DFT results

monoclinic AgBi$_{2}$Se$_{3}$Cl (space group P2$_{1}$/m) by r²SCAN+rVV10 → magnetization M 0.00 Bohr magnetons per atom